Simulation summary

When a RuTa/a-SiO2 gate stack is calculated with r2SCAN (remark: a learned potential made the glass), the effective work function of the metal on the dielectric is 4.137 eV and the electrode work function (WF) after interface cleavage is 4.173 eV. When a crystalline Mo3Hf/a-HfO2 gate stack is calculated with r2SCAN (remark: a learned potential made the glass; this method failed its lab check), the effective work function of the metal on the dielectric is 3.835 eV. When a Pd3W/a-ZrO2 gate stack is calculated with r2SCAN (remark: a learned potential made the glass; this method failed a lab check: effective work function on HfO₂), the effective work function of the metal on the dielectric is 4.557 eV. We ran r2SCAN on a Mo3Ni/a-HfSiO4 gate stack (remark: a learned potential made the glass; this method failed a lab check: effective work function on HfO₂) and found that its effective work function of the metal on the dielectric is 4.363 eV. We ran r2SCAN on Fe3Ir on amorphous SiO2 (remark: a learned potential made the glass) and found that its effective work function of the metal on the dielectric is 4.357 eV and its electrode work function (WF) after interface cleavage is 4.266 eV. When a Bi3Ir/a-SiO2 gate stack is calculated with r2SCAN (remark: a learned potential made the glass), the effective work function of the metal on the dielectric is 3.924 eV, the electrode work function (WF) after interface cleavage is 3.938 eV and the unrelaxed work of separation is 0.032 J/m^2. We ran r2SCAN on a largely disordered LaPt/a-Al2O3 gate stack, with 2 interfacial O atoms per nm² (remark: a learned potential made the glass; this method failed its lab check) and found that its effective work function of the metal on the dielectric is 3.238 eV. When a Pb3La/a-Al2O3 gate stack is calculated with r2SCAN (remark: a learned potential made the glass; this method failed a lab check: effective work function on HfO₂), the effective work function of the metal on the dielectric is 3.720 eV. We ran r2SCAN on a crystalline TiAlN2/a-HfO2 gate stack (remark: a learned potential made the glass; this method failed its lab check) and found that its effective work function of the metal on the dielectric is 3.542 eV. We ran r2SCAN on a La/a-HfSiO4 gate stack (remark: a learned potential made the glass; this method failed a lab check: effective work function on HfO₂) and found that its effective work function of the metal on the dielectric is 3.731 eV. When a Hf3Pd/a-ZrO2 gate stack is calculated with r2SCAN (remark: a learned potential made the glass; this method failed a lab check: effective work function on HfO₂), the effective work function of the metal on the dielectric is 3.721 eV. We ran r2SCAN on a Ga3Be/a-HfO2 gate stack (remark: a learned potential made the glass; this method failed a lab check: effective work function on HfO₂) and found that its effective work function of the metal on the dielectric is 3.674 eV.